Calculated properties

| Formula | Symmetry | Theory | E_form [eV atom⁻¹] |
|---|---|---|---|
| Ba2La2Bi2P | I4/mmm | r2SCAN+rVV10 | -1.2 |